DFT results

With r²SCAN, we obtain for a (121) slab of Ge4 Sc2 Ta3 (Pnma) a work function φ of 4.40 eV.
Calculations on CsCo24Ge26 (P6/mmm) with r²SCAN yield a density of 7.51 g/cm^3, a decomposition energy ΔE$_{d}$ (compound minus competing phases) of 56 meV atom⁻¹, a cohesive energy E$_{c}$ of 4.27 eV/atom and a total density of states (TDOS) at E$_{F}$ of 0.36 per eV per atom.